{"formula": "Na3Sm2Tl4", "sg": "P-3m1", "xc": "r²SCAN", "theoretical density [g/cc]": 7.85, "energy above the convex hull of competing phases [meV/atom]": 49, "N(E_F) [per eV per atom]": 0.45}
{"formula": "K2PtO", "sg": "P4/mmm", "xc": "PET-MAD, harmonic (on a structure that the potential relaxed and DFT didn't)", "lowest Γ-point optical phonon frequency from a machine-learned potential (negative if imaginary) [1/cm]": 36, "highest zone-centre mode wavenumber from an ML force field neglecting LO/TO splitting [1/cm]": 711, "lowest phonon frequency at cell-doubling wavevectors from a machine-learning potential (negative if imaginary) [1/cm]": -15, "imaginary soft-mode frequency from an ML potential (most negative value, 0 if none) [1/cm]": -15, "highest phonon frequency from a machine-learned interatomic potential [1/cm]": 737}
{"formula": "MoO2F2·H2O", "sg": "P21/m", "xc": "r²SCAN", "theoretical density [g/cc]": 2.84, "energy above the convex hull of competing phases [meV/atom]": -7, "atomization energy per atom [eV/atom]": 4.49}
{"formula": "intermetallic Ra2CuZn", "sg": "R3m", "xc": "linear response in PBEsol", "electron-phonon mass enhancement parameter λ": 0.31}
{"formula": "cubic SrCsCl3", "sg": "Pm-3m", "xc": "r²SCAN+rVV10", "wavenumber of the softest optical phonon [1/cm]": 21, "highest phonon frequency [1/cm]": 290}
{"formula": "CaRuB", "sg": "P4/nmm", "xc": "GGA-PBEsol", "logarithmic average phonon frequency ω_log [meV]": 19.4, "electron–phonon coupling constant times mean square phonon energy [meV²]": 301}
{"formula": "intermetallic Ta8Nb", "sg": "I4/mmm", "xc": "r²SCAN", "theoretical density [g/cc]": 15.76, "atomization energy per atom [eV/atom]": 7.79, "N(E_F) [per eV per atom]": 1.30}
{"formula": "LuCu2Se2I", "sg": "R3m", "xc": "a calculation of effective masses (r²SCAN on HSE06's structure, without spin-orbit coupling)", "m_h* along the lightest direction [m_0]": 0.686, "hole effective mass in the heaviest direction [m_0]": 2.281, "separation ΔE between the top valence band and the next lower band at the hole band edge [eV]": 0.00}
{"formula": "Ti2Nb4HgIn", "sg": "Pmmm", "xc": "r²SCAN", "net spin moment [μB/atom]": 0.0}
{"formula": "potassium zirconium telluride (K2ZrTe3)", "sg": "Cmc21", "xc": "a switching path (energies and Berry phases in r²SCAN+rVV10)", "ideal polarisation reversal field [MV/cm]": 4.5}
{"formula": "ZrLi2TeO6", "sg": "R3", "xc": "r²SCAN", "d_h [pC/N]": 5.6, "minimum principal converse piezoelectric coefficient d with the field along the polar axis [pC/N]": -0.6, "maximum shear piezoelectric coefficient [pC/N]": 3.8, "highest piezoelectric coupling k² for thickness-shear vibration [%]": 0.9}
{"formula": "intermetallic La2Au2Cd", "sg": "P4/mbm", "xc": "r²SCAN+rVV10, from the Fermi surface", "mean free-carrier plasma frequency ω_pl [eV]": 3.88}
{"formula": "ordered W0.5Mo0.5Te2", "sg": "P-6m2", "xc": "optB86b-vdW", "net spin moment [μB/atom]": 0.0}
{"formula": "zinc chloride (ZnCl2)", "sg": "P3121", "experiment": "ZnCl2 (phase not stated): density 2.91 g/cm³", "xc": "GGA-PBEsol", "theoretical density [g/cc]": 2.95}
{"formula": "titanium telluride (TiTe)", "sg": "P63/mmc", "xc": "r²SCAN+rVV10", "theoretical density [g/cc]": 6.42, "energy above the convex hull of competing phases [meV/atom]": 47, "atomization energy per atom [eV/atom]": 4.49, "N(E_F) [per eV per atom]": 0.42}
{"formula": "InTeI", "sg": "R3m", "experiment": "InTeI (monoclinic, P21/c): density 5.07 g/cm³ (experimental density, not X-ray)", "xc": "r²SCAN+rVV10", "theoretical density [g/cc]": 5.19, "energy above the convex hull of competing phases [meV/atom]": 21, "atomization energy per atom [eV/atom]": 2.71}
{"formula": "silver tungsten oxide (Ag2W2O7)", "sg": "P-1", "xc": "r²SCAN", "net spin moment [μB/atom]": 0.0}
{"formula": "intermetallic Mg2ZnGa2", "sg": "P4/mbm", "xc": "r²SCAN", "total solar absorptance of a smooth, flat surface [%]": 25, "LSPR quality factor −ε′/ε″ (λ = 250 nm)": 2.20, "optical reflectance for 250 nm light [%]": 77, "luminous transmittance in daylight (10 nm film) [%]": 11, "reflectivity difference ΔR between polarisations at λ = 250 nm [points]": 9}
{"formula": "HfGeTe", "sg": "P4/nmm", "xc": "r²SCAN", "formation enthalpy [eV/atom]": -0.8}
{"formula": "zinc beryllium selenide (ZnBe4Se5)", "sg": "R3m", "xc": "HSE", "calculated smallest direct band-gap energy E_g,dir [eV]": 3.95}
{"formula": "scandium zirconium selenide (ScZr2Se3)", "sg": "P-3m1", "xc": "r²SCAN", "theoretical density [g/cc]": 6.28, "energy above the convex hull of competing phases [meV/atom]": 270, "atomization energy per atom [eV/atom]": 5.21, "N(E_F) [per eV per atom]": 0.74}
{"formula": "niobium molybdenum silicide (Nb2MoSi2)", "sg": "P4/mbm", "xc": "PBEsol, at 300 K with vibrations", "V(300 K) from PBEsol including phonons [A^3/atom]": 15.21}
{"formula": "bismuth tantalum oxide (Bi7Ta3O18)", "sg": "C2/m", "xc": "HSE06, on the structure from r²SCAN", "high-frequency dielectric constant (HSE06)": 5.38}
{"formula": "Ca2Ni2GaC", "sg": "Immm", "xc": "r²SCAN", "theoretical density [g/cc]": 4.34, "energy above the convex hull of competing phases [meV/atom]": -9, "atomization energy per atom [eV/atom]": 4.35, "N(E_F) [per eV per atom]": 0.41}
{"formula": "Al2TeO6", "sg": "P-31m", "xc": "a calculation of effective masses (r²SCAN on HSE06's structure, without spin-orbit coupling)", "m_h* along the lightest direction [m_0]": 0.65, "hole effective mass in the heaviest direction [m_0]": 8.86, "separation ΔE between the top valence band and the next lower band at the hole band edge [eV]": 0.60, "smallest r2SCAN-calculated vertical energy difference between the electron band and the next band near the CB edge [eV]": 5.00, "closest approach in energy of the top valence band to the next lower band around the VBM [eV]": 0.34}
{"formula": "K6BaP8O20", "sg": "P-1", "case": "window: 120 400", "xc": "r²SCAN+rVV10", "dominant Raman peak position (120–400 cm⁻¹ window) [1/cm]": 312, "Raman scattering efficiency of the strongest peak in the 120–400 cm⁻¹ range [10⁻⁹ per cm and steradian]": 21.4, "total Raman scattering efficiency in the 120–400 cm⁻¹ range (excluding LO modes) [10⁻⁹ per cm and steradian]": 97.9, "peak area of the strongest Raman mode in the 120–400 cm⁻¹ region normalized to the area of the entire spectrum [%]": 11, "highest Γ-point phonon frequency without LO–TO splitting [1/cm]": 1316}
{"formula": "zirconium iron silicide (ZrFe2Si2)", "sg": "I4/mmm", "xc": "GGA-PBE", "mean atomic volume [A^3/atom]": 14}
{"formula": "intermetallic Ca3ErGa2", "sg": "Pmn21", "xc": "r²SCAN", "formation enthalpy [eV/atom]": -0.4}
{"formula": "grimaldiite (CrO2H)", "sg": "R-3m", "xc": "r²SCAN+U", "net spin moment [μB/atom]": 0.0}
{"formula": "NiRhH2", "sg": "R-3m", "xc": "isotropic Eliashberg theory in PBEsol", "isotropic Eliashberg T_c [K]": 0.1}
{"formula": "rock salt HfC", "experiment": "formation enthalpy -230.3 kJ/mol (B1, 298 K)", "xc": "r²SCAN+rVV10", "formation enthalpy [eV/atom]": -1.1}
{"formula": "SnPo", "sg": "Pnma", "xc": "vdW-DF-cx", "theoretical density [g/cc]": 8.34, "energy above the convex hull of competing phases [meV/atom]": 27, "N(E_F) [per eV per atom]": 0.06}